First-principles data

formula & space group & case & functional & average volume per atom [Å³ per atom] \\
\hline
BaMo$_{0.25}$Sn$_{0.75}$O$_3$ & #221 & random solid solution & r2SCAN+U & 14.0 \\
YGe$_{0.5}$Ga$_{0.5}$ & #63 & random solid solution & r2SCAN & 23.2 \\
cubic ordered Mg$_{0.75}$Zn$_{0.25}$Te & #215 & - & r2SCAN+rVV10 & 32.0 \\
Gd$_2$Si$_{0.5}$Ge$_{0.5}$O$_5$ & #14 & random solid solution & r2SCAN & 13.3 \\